Calculated properties

Task: estimate the r2SCAN+U result for Ni(VO)<sub>2</sub>(PO<sub>4</sub>)<sub>2</sub>·4H<sub>2</sub>O (I4/m).
Answer: electron mass (in the ab plane) 5.3 m_e and electron mass (along c) 21 m_e

Q: What does r2SCAN+rVV10 give for BaAg2GeSe2S2 (C2)?
A: The electron mass (along b) is 0.31 m_e, the electron mass (at 12° from the normal to the ab plane) is 0.38 m_e and the electron mass (at 12° from a) is 0.41 m_e.

Task: estimate the r2SCAN+rVV10 result for CsCu<sub>2</sub>AuS<sub>2</sub> (C2/m).
Answer: electron mass (at 15° from the normal to the bc plane) 0.27 m_e, electron mass (along b) 0.48 m_e and electron mass (at 15° from c) 0.67 m_e

Q: What does r2SCAN give for Cu<sub>3</sub>InTiSe<sub>4</sub> (P2<sub>1</sub>/m)?
A: The electron mass (at 16° from a) is 0.81 m_e, the electron mass (along b) is 1.1 m_e and the electron mass (at 16° from the normal to the ab plane) is 2.9 m_e.